Simulation summary

formula & symmetry & system & functional & density of states within about 0.4 eV of the Fermi level [states/eV per atom] \\
\hline
TaMoS3Se & P3m1, #156 & neutral sulfur vacancy (VS) (site 2 of 3), supercell size: 24 atoms & PBE+D3(BJ) & 0.421 \\
orthorhombic PtSi & Pnma & Sn substituting for Si, 6.25% Sn & r2SCAN+rVV10 & 0.231 \\